DFT-r2SCAN run on GdO7SbScY (Imma) finished: rms displacement along one axis at 0 K (Gd) = 0.033 Å, rms displacement along one axis at 0 K (Y) = 0.039 Å, rms displacement along one axis at 0 K (Sc) = 0.039 Å, rms displacement along one axis at 0 K (Sb) = 0.027 Å, rms displacement along one axis at 0 K (O) = 0.055 Å